## Au1 C1 Ge1 Sc4 (space group Cmcm)
r2SCAN meta-GGA results
unscreened plasma energy of free electrons: 2.21 eV
least unscreened plasma energy over polarisations: 1.42 eV
lowest plasmon: 13.96 eV
sunlight absorbed by an opaque piece: 53 %
daylight through a 10 nm film: 24 %
width of hyperbolic range: 0.00 eV

## Pb5Cu2Cl12 (lead copper chloride) (space group C2/m)
r2SCAN+rVV10 results
field gradient Vzz (Cu): 3.48 ×10²¹ V/m²
field gradient's asymmetry (Cu): 0.48
quadrupole coupling size (Cu): 18.5 MHz
highest NQR line (Cu): 9.60 MHz

## Ca1 H1 I1 (space group P4/nmm)
r2SCAN+rVV10 results
elastic constant (C11): 78.6 GPa
elastic constant (C12): 10.6 GPa
elastic constant (C13): 13.0 GPa
elastic constant (C33): 23.7 GPa
elastic constant (C44): 12.9 GPa
elastic constant (C66): 22.5 GPa

## ordered Ga0.125Al0.875 (space group Fm-3m)
r2SCAN meta-GGA results
states at the Fermi level: 0.41 per eV per atom

## Sr8Mn2PtN8 (strontium manganese platinum nitride) (space group C2/m)
r2SCAN meta-GGA results
electrons per atom (filled shells, Mn 3d): 5.4
band centre from the Fermi level (filled shells, Mn 3d): -3.06 eV
electrons per atom (filled shells, Pt 5d): 8.7
band centre from the Fermi level (filled shells, Pt 5d): -3.65 eV
electrons per atom (filled shells, N 2p): 4.5
band centre from the Fermi level (filled shells, N 2p): -3.17 eV

## Ca1 Cl6 Ge1 Mg1 (space group P42nm)
r2SCAN with spin–orbit coupling results
valence spin splitting: 0.00 meV
conduction spin splitting: 51 meV

## PtAlSe4 (platinum aluminum selenide) (space group P2/m)
r2SCAN+rVV10 results
plasma frequency: 3.35 eV
rms Fermi velocity: 7.47 ×10⁵ m/s
resistivity times mean free path: 33.6 ×10⁻¹⁶ Ω m²
lowest plasma frequency: 0.98 eV
highest plasma frequency: 5.60 eV
resistivity times mean free path along best axis: 12.3 ×10⁻¹⁶ Ω m²

## Sc4MgAg intermetallic (space group P4/mmm)
r2SCAN meta-GGA results
log moment slope with log volume: -0.29
hydrostatic bulk modulus: 59.0 GPa

## C10H12CdN10O12 (space group P-1)
r2SCAN+rVV10 results
bulk modulus: 26 GPa

## Ag2 Cu1 Sb1 Se4 (space group I-42m)
r2SCAN+rVV10 results
mean Bader basin volume (Ag): 23.1 Å³
mean Bader basin volume (Cu): 15.2 Å³
mean Bader basin volume (Sb): 24.1 Å³
mean Bader basin volume (Se): 29.2 Å³

## BaFe2AmO5 (barium iron americium oxide) (space group P4/mmm)
r2SCAN+U results
field gradient Vzz (Ba): 8.51 ×10²¹ V/m²
field gradient's asymmetry (Ba): 0.08
quadrupole coupling size (Ba): 48.6 MHz
highest NQR line (Ba): 24.3 MHz
field gradient Vzz (Fe): -2.00 ×10²¹ V/m²
field gradient's asymmetry (Fe): 0.32

## La2HfO5 (lanthanum hafnium oxide) (space group C2/c)
r2SCAN meta-GGA results
hole mass (along [10−1]): 1.4 m_e
hole mass (along b): 3.4 m_e
hole mass (at 23° from [101]): 10 m_e

## Ti2CoZn2 intermetallic (space group I4/mmm)
r2SCAN meta-GGA results
net magnetic moment: 0.30 μB per atom

## β-NaFeO2-type LiFeO2
r2SCAN+U shifted to the HSE06 gap results
onset of direct absorption at 1 per μm: 4.73 eV
theoretical onset above band gap: 0.09 eV
onset of direct absorption at 10 per μm: 4.80 eV
direct absorption at 589 nm: 0.00 per μm
efficiency of an ideal solar cell 0.5 μm thick by direct absorption: 0.0 %

## Ba2LaCo2TaO8 (space group P2/m)
r2SCAN+U results
net magnetic moment: 0.00 μB per atom

## Ba10Y5Cu15O34 (barium yttrium copper oxide) (space group P-1)
r2SCAN meta-GGA results
theoretical band gap: 0.00 eV

## K2LiCu3F12 (potassium lithium copper fluoride) (space group C2)
r2SCAN meta-GGA results
net magnetic moment: 0.00 μB per atom

## Y4Ni3Al16 (space group P4/mmm)
r2SCAN meta-GGA results
permittivity at 633 nm (ε1): 5.1
permittivity at 633 nm (ε2): 26

## KNiGa2(PO4)3·2H2O (space group C2/c)
r2SCAN+U results
formation energy: -2.07 eV per atom

## KCr2O4 (potassium chromium oxide) (space group P2/m)
r2SCAN+U results
absorption of a small sphere in water (400 to 700 nm): 1.4 μm²/μm³
absorption of a small sphere in water (700 to 1350 nm): 6.9 μm²/μm³

## Hf2TaMn9 (space group R-3m)
r2SCAN meta-GGA results
sizes of spin moments (with spin-orbit coupling, Hf): 0.18 μB

## Ba20Ta8O39 (barium tantalum oxide) (space group C2)
r2SCAN meta-GGA results
elastic constant (C11): 158 GPa
elastic constant (C12): 70.2 GPa
elastic constant (C13): 77.8 GPa
elastic constant (C22): 124 GPa
elastic constant (C23): 62.3 GPa
elastic constant (C33): 174 GPa

## As1 P2 Sb3 Th6 (space group C2/m)
r2SCAN+rVV10 results
states at Fermi level with spin-orbit coupling: 0.38 per eV per atom

## C16H20N8O8Zn (space group P-1)
r2SCAN+rVV10 results
volume: 9.3 Å³ per atom

## CsAuUS3 (space group Cmcm)
r2SCAN+rVV10 results
site moments (U): 1.95 μB

## Y3In3USe8 (yttrium indium uranium selenide) (space group R-3m)
r2SCAN+rVV10 results
energy above hull: 58 meV/atom
cohesive energy: 4.73 eV/atom
density: 5.49 g/cm³
formation energy with spin-orbit coupling: -1.484 eV/atom

## Mn2 O12 S3 (space group C2/c)
r2SCAN+U results
hole mass (at 8° from c): 5.9 m_e
hole mass (at 8° from the normal to the bc plane): 26 m_e
hole mass (along b): 27 m_e

## Br7 In3 S1 (space group P3m1)
r2SCAN+rVV10 results
electron mass (in the ab plane): 0.29 m_e
electron mass (along c): 0.40 m_e

## ErBe13 (space group Fm-3c)
r2SCAN meta-GGA results
absorption of a small sphere in water (400 to 700 nm): 15 μm²/μm³
absorption of a small sphere in water (700 to 1350 nm): 8.3 μm²/μm³

## InCl (indium chloride) (space group Cmcm)
HSE06 hybrid DFT results
theoretical least direct gap: 1.57 eV
theoretical band gap with spin-orbit coupling: 1.42 eV

## V6O13 (space group C2/m)
r2SCAN+U results
unscreened plasma energy of free electrons: 1.30 eV
least unscreened plasma energy over polarisations: 0.17 eV
lowest plasmon: 0.79 eV
width of clear window above plasmon: 0.04 eV
sunlight absorbed by an opaque piece: 74 %
daylight through a 10 nm film: 72 %

## La2Mg4NiRu intermetallic (space group Amm2)
r2SCAN meta-GGA results
elastic constant (C11): 74.9 GPa
elastic constant (C12): 53.1 GPa
elastic constant (C13): 32.0 GPa
elastic constant (C22): 74.5 GPa
elastic constant (C23): 46.5 GPa
elastic constant (C33): 64.0 GPa